Crystal	Space group	System	Method	Result
Al2TeSe	R3m	-	PBE+D3(BJ)	harmonic average of the effective mass of holes over crystal directions 0.327 m0; Voigt–Reuss–Hill shear modulus 17.03 GPa; isotropic Young's modulus in the Voigt–Reuss–Hill (VRH) scheme 42.54 GPa; stiffness matrix element C11 80.82 GPa; stiffness matrix element C12 21.03 GPa
Nb8CN7	P-3m1	applied [1-100]–[0001] shear of +3%	PBE	density of states N(E) averaged over approximately EF ± 0.4 eV 0.276 states/eV per atom; strain energy per atom 5.466 meV atom⁻¹; shearing stress 5.346 GPa